Task: estimate the HSE06-D3(BJ)//r2SCAN+rVV10 result for the reaction Mg-O-H* + Hf(NMe2)4 → Mg-O-Hf(NMe2)3* + HNMe2 (next cycle's ligand exchange; following O-H* + MgCp2 → O-Mg(C5H5)* + CpH and then O-Mg(C5H5)* + H2O → O-Mg(OH)* + CpH; the grafted Mg is bonded to two O and one OH of the surface) on α-cristobalite SiO2(101) with 4.9 single Si-OH groups per nm² (1.63 nm² supercell) (remark: r2SCAN+rVV10 missed its lab check on barriers; a barrierless path may exist; a lower path may exist; the reference surface relaxed to a lower form).
Answer: transition state energy with respect to the isolated reactants -1.19 eV, barrier for the back reaction of the adsorbed products 1.13 eV and ΔE‡_overall, largest rise from any state to a subsequent one, desorption step included 1.19 eV